Computed values

magnesium mercury zinc telluride (MgHgZn<sub>2</sub>Te<sub>4</sub>) (Amm2), +2% biaxial strain in the (010) plane, other dimensions held by HSE06 → mean nearest-neighbour (NN) spacing 2.743 angstrom, shortest Mg–neighbor distance in the first coordination shell 2.820 angstrom, longest Mg bond length in the first coordination shell 2.830 angstrom
Mg2Ti4CN (P-3m1), -3% uniaxial strain along [0001], other dimensions held by r²SCAN → mean nearest-neighbour (NN) spacing 2.322 angstrom, shortest N–neighbor distance in the first coordination shell 2.079 angstrom, longest N bond length in the first coordination shell 2.079 angstrom
lutetium chloride (LuCl<sub>3</sub>) (P6<sub>3</sub>/m), on the lattice of NpCl3 by PBEsol → mean nearest-neighbour (NN) spacing 2.811 angstrom, average Lu-site bond length (9 nearest neighbors) 2.827 angstrom
Ga<sub>3</sub>B<sub>3</sub>As<sub>4</sub>Sb<sub>2</sub> (P3m1), -3.6% biaxial strain in the (0001) plane, other dimensions held by r²SCAN → mean nearest-neighbour (NN) spacing 2.234 angstrom, longest Sb bond length in the first coordination shell 2.498 angstrom
calcium cobalt nickel silicide (CaCoNiSi<sub>2</sub>) (I-4m2), on the lattice of CaCoNiGe2 by PBEsol → mean nearest-neighbour (NN) spacing 2.465 angstrom, average Si-site bond length (5 nearest neighbors) 2.385 angstrom
intermetallic Fe<sub>2</sub>Co<sub>7</sub>Pt<sub>3</sub> (Cm), -3% biaxial strain in the (001) plane, other dimensions held by PBEsol → mean nearest-neighbour (NN) spacing 2.390 angstrom, shortest Co–neighbor distance in the first coordination shell 2.332 angstrom, longest Co bond length in the first coordination shell 2.669 angstrom
CrPt2 (Cm), on the lattice of CrIr2 by PBEsol (remark: doubtful) → mean nearest-neighbour (NN) spacing 2.540 angstrom, average Pt-site bond length (12 nearest neighbors) 2.663 angstrom
hcp Co (P6<sub>3</sub>/mmc), spins 90° spiral by PBEsol → mean nearest-neighbour (NN) spacing 2.435 angstrom
scandium carbide (Sc<sub>5</sub>C) (R-3m), +3% shear strain between [11-20] and [1-100] by r²SCAN → mean nearest-neighbour (NN) spacing 2.767 angstrom, shortest C–neighbor distance in the first coordination shell 2.263 angstrom, longest C bond length in the first coordination shell 2.295 angstrom
intermetallic Fe<sub>3</sub>Co<sub>4</sub>Sn (P4/mmm), on the lattice of Fe3Co4Ge by PBEsol → mean nearest-neighbour (NN) spacing 2.407 angstrom, average Sn-site bond length (8 nearest neighbors) 2.495 angstrom
AgSb<sub>2</sub>Se<sub>4</sub> (R-3m), on the lattice of AgSb2Te4 by r2SCAN+D3(BJ) → mean nearest-neighbour (NN) spacing 2.829 angstrom, mean first-shell distance at the Se site 2.878 angstrom
intermetallic Pt<sub>3</sub>AgCu<sub>4</sub> (Pmm2), -3% uniaxial strain along [010], other dimensions held by r²SCAN → mean nearest-neighbour (NN) spacing 2.555 angstrom, shortest Cu–neighbor distance in the first coordination shell 2.539 angstrom, longest Cu bond length in the first coordination shell 2.831 angstrom
intermetallic Mo<sub>2</sub>IrCo<sub>5</sub> (Amm2), +2.25% shear strain between [010] and [100] by r²SCAN → mean nearest-neighbour (NN) spacing 2.509 angstrom, shortest Mo–neighbor distance in the first coordination shell 2.480 angstrom, longest Mo bond length in the first coordination shell 2.671 angstrom
LiAgAlInS4 (I-4), +1.5% shear strain between [001] and [100] by HSE06 → mean nearest-neighbour (NN) spacing 2.347 angstrom, shortest Li–neighbor distance in the first coordination shell 2.434 angstrom, longest Li bond length in the first coordination shell 2.447 angstrom
barium lanthanum manganese sulfide (BaLaMn<sub>2</sub>S<sub>5</sub>) (P4/mmm), +1.5% biaxial strain in the (001) plane, other dimensions held by PBEsol → mean nearest-neighbour (NN) spacing 2.537 angstrom, shortest S–neighbor distance in the first coordination shell 2.311 angstrom, longest S bond length in the first coordination shell 2.395 angstrom
EuZnSbF (P4/nmm), +2.25% shear strain between [001] and [100] by PBEsol → mean nearest-neighbour (NN) spacing 2.596 angstrom, shortest Sb–neighbor distance in the first coordination shell 2.696 angstrom, longest Sb bond length in the first coordination shell 2.725 angstrom